{"formula": "bare amorphous Al₂O₃ substrate", "case": "C atom (bonded to O, and to Al of the surface) of intact adsorbed CO, at a coverage of 0.90/nm²", "xc": "r2SCAN+rVV10", "remark": "one small patch, and a learned potential made the glass", "carbon–oxygen bond length [Å]": 1.12, "r(C_ads–Al_surf) [Å]": 2.14, "vertical distance above the highest heavy atom of the adsorbate-free surface [Å]": 1.6}
{"formula": "bare GaN (101̄0) substrate", "case": "C atom (in C5HF6O2; bonded to O and 2 C, and to N of the surface) of reacted hexafluoroacetylacetone (enol) (split into C5HF6O2 (on Ga and N) and H (on N)), at a coverage of 1.01/nm²", "xc": "r2SCAN+rVV10", "remark": "other products may be lower", "carbon–oxygen bond length [Å]": 1.38, "shortest C–C bond length [Å]": 1.52, "upper end of the C–C bond-length range [Å]": 1.56, "r(C_ads–N_surf) [Å]": 1.53, "vertical distance above the highest heavy atom of the adsorbate-free surface [Å]": 1.5}
{"formula": "m-O₂Zr", "case": "La-C pair (La_Zr–C_O), C1-symmetric defect at the 4-fold O site, q = -1", "xc": "PBEsol at r2SCAN's lattice", "bond length r(C–O) in the defect centre [Å]": 1.515}
{"formula": "amorphous HfO2 with 6.7 F per nm²", "case": "C atom (bonded to O and 2 C; one of 2 alike) of intact adsorbed acetylacetone (enol), coverage 0.84 per nm²", "xc": "r2SCAN+rVV10", "remark": "one small patch, and a learned potential made the glass; the surface is metastable, as it has a lower form", "carbon–oxygen bond length [Å]": 1.33, "shortest C–C bond length [Å]": 1.38, "upper end of the C–C bond-length range [Å]": 1.48, "vertical distance above the highest heavy atom of the adsorbate-free surface [Å]": -0.5}